Simulation summary

TaWAs2 (#44) by MACE-MPA-0 (machine-learned potential) (remark: without LO-TO splitting) → highest phonon wavenumber at q = 0 (without LO–TO splitting) 228 cm⁻¹
Ni2Al3 (#139) by RPA@r²SCAN → E_f -0.47 eV/atom [observed: Ni2Al3 (hexagonal, P-3m1): formation enthalpy -282.4 kJ/mol (298 K)]